Simulation summary

gas-phase reaction Hf(CH3O)3Cp + B(OH)(OSiH3)2 → Hf(OB(OSiH3)2)(CH3O)2Cp + CH3OH, second reactant: a molecular model of boron's hydroxyl; surface modeled: silica
functional: transition-state theory with Eckart tunneling on PW6B95-D3(BJ)//ωB97X-D3(BJ)
remark: not checked against measurements; overstated, as the saddle lies below the reactants
log10 of the rate constant in cm³ molecule⁻¹ s⁻¹ (100 °C, high-pressure limit): -16.1
log10 of the rate constant in cm³ molecule⁻¹ s⁻¹ (200 °C, high-pressure limit): -16.4
log10 of the rate constant in cm³ molecule⁻¹ s⁻¹ (300 °C, high-pressure limit): -16.6
log10 of the rate constant in cm³ molecule⁻¹ s⁻¹ (400 °C, high-pressure limit): -16.6

gas-phase addition Ta((CH3)3CN)(N(CH3)2)3 + H2 → TaH((CH3)3CNH)(N(CH3)2)3
functional: transition-state theory with Eckart tunneling on PW6B95-D3(BJ)//ωB97X-D3(BJ)
remark: not checked against measurements; may be far slower at low pressure
log10 of the rate constant in cm³ molecule⁻¹ s⁻¹ (100 °C, high-pressure limit): -27.6
log10 of the rate constant in cm³ molecule⁻¹ s⁻¹ (200 °C, high-pressure limit): -24.4
log10 of the rate constant in cm³ molecule⁻¹ s⁻¹ (300 °C, high-pressure limit): -22.3
log10 of the rate constant in cm³ molecule⁻¹ s⁻¹ (400 °C, high-pressure limit): -20.7